First-principles data

With RPA+ on r²SCAN's orbitals, we obtain for O interstitial migration in zinc(II) sulfide (ZnS) (zinc-blende, doubly negative) (remark: this method missed its lab check) a three-dimensional diffusion barrier of 1.65 eV. With DFT (r2SCAN), we obtain for a (20$\bar{1}$) slab of Ce$_{4}$Ni$_{6}$Al$_{23}$ [C2/m] (top layer Al, then Al and Al) an average surface energy of 1.50 J/m^2 and a mean tensile surface stress averaged over in-plane directions of 1.1 N/m. With DFT (r2SCAN), we obtain for a (10$\bar{1}$0) slab of Ba$_{3}$InCl$_{3}$F$_{6}$ [P6$_{3}$/m] (top layer Cl, then Ba and 2 F) an outward relaxation of surface Cl atoms relative to the slab center of 0.07 Å. Calculations on a (10$\bar{1}$2) slab of MgZnCoF$_{6}$ [P$\bar{3}$1c] (top layer 2 F, then 2 F and ZnCo) with r²SCAN+U yield a surface energy σ of 0.62 J/m^2. Calculations on a (010) slab of Li$_{4}$Si$_{2}$H [Cmmm] (top layer Li, then Si and, on the other side, top layer Li$_{2}$H, then Li) with DFT (r2SCAN) yield an average surface energy of 0.65 J/m^2 and a mean tensile surface stress averaged over in-plane directions of 0.1 N/m. With DFT (r2SCAN), we obtain for the (001) surface of GdAg2Si2 [I4/mmm] (ending in half a plane of Ag over Si) a work function φ of 3.77 eV. With DFT (r2SCAN), we obtain for a (10$\bar{1}$1) slab of α-gadolinium metal (top layer Gd, then Gd) a work function φ of 3.32 eV. Experiment gives Gd (hcp, P63/mmc) a work function of 3.1 eV. Calculations on a (001) slab of Ca$_{2}$FeNi$_{3}$Ge$_{4}$ [P$\bar{4}$m2] (top layer a half-occupied layer of Ca, then Ni and, on the other side, top layer a half-occupied layer of Ca, then Ge) with DFT (r2SCAN) yield an average surface energy of 1.37 J/m^2 and a mean tensile surface stress averaged over in-plane directions of -0.3 N/m. With PBE0, we obtain for Zr on Hf's site next to interstitial Cu in monoclinic HfO2 [P21/c] a pairing energy for (Zr$_{\mathrm{Hf}}$-Cu$_{\mathrm{i}}$)$^{3+}$ formed from Zr$_{\mathrm{Hf}}^{0}$ + Cu$_{\mathrm{i}}^{3+}$ (> 0 is attractive) of 0.07 eV, a pairing energy for (Zr$_{\mathrm{Hf}}$-Cu$_{\mathrm{i}}$)$^{2+}$ formed from Zr$_{\mathrm{Hf}}^{0}$ + Cu$_{\mathrm{i}}^{2+}$ (> 0 is attractive) of 0.02 eV, a pairing energy for (Zr$_{\mathrm{Hf}}$-Cu$_{\mathrm{i}}$)$^{+}$ formed from Zr$_{\mathrm{Hf}}^{0}$ + Cu$_{\mathrm{i}}^{+}$ (> 0 is attractive) of 0.02 eV and a pairing energy for (Zr$_{\mathrm{Hf}}$-Cu$_{\mathrm{i}}$)$^{-}$ formed from Zr$_{\mathrm{Hf}}^{0}$ + Cu$_{\mathrm{i}}^{-}$ (> 0 is attractive) of 0.20 eV. Calculations on a nearest-neighbor As$_{\mathrm{Si}}$–Cl$_{\mathrm{i}}$ pair in diamond cubic elemental silicon with DFT (r2SCAN) yield a transition level (2+/0) above E$_{v}$ of 0.24 eV. Calculations on N on O's site in zircon-type ScPO4 [I41/amd] with hybrid DFT (HSE06) yield a donor level (+/0) above E$_{v}$ of 1.32 eV, a donor ionization energy (+/0) of 5.37 eV, an acceptor ionization energy (0/-) of 2.57 eV and an acceptor level (0/-) below E$_{c}$ of 4.13 eV. With hybrid DFT (HSE06), we obtain for a (11$\bar{1}$) slab of strontium titanium oxide (SrTiO$_{3}$) [P2$_{1}$/m] (top layer O, then 2 O, from the bulk band edges) an electron affinity (EA) of 1.37 eV. Experiment gives SrTiO3 (Pm-3m) an electron affinity of 3.9 eV. With hybrid DFT (HSE06), we obtain for TlMnBr4 [P-1] a calculated bandgap in the monolayer limit of 1.04 eV. Calculations on a Zn$_{\mathrm{In}}$ center in AgZnInTe$_{3}$ [Cm] (defect formation energy minimized over growth conditions) with r²SCAN+rVV10 with HSE06 band edges yield an energy of formation for net charge 0 with the electron chemical potential at the VBM of 0.43 eV and an energy of formation for net charge -1 with the electron chemical potential at the VBM of 0.46 eV. Calculations on a v$_{\mathrm{Sb}}$ center in Sb$_{8}$Se$_{3}$S$_{9}$ [P$\bar{1}$] (2i site, fractional coordinates 0.14, 0.82, 0.53, growth regime where this defect forms most readily) with r²SCAN+rVV10 with HSE06 band edges yield an energy of formation for net charge +3 with the electron chemical potential at the VBM of -0.42 eV, an energy of formation for net charge +1 with the electron chemical potential at the VBM of 0.23 eV and an energy of formation for net charge -3 with the electron chemical potential at the VBM of 3.12 eV. With DFT (r2SCAN), we obtain for a random alloy of MgGe$_{0.125}$Si$_{0.875}$P$_{2}$ [I$\bar{4}$2d] a cell volume per atom of 21.0 Å³ per atom.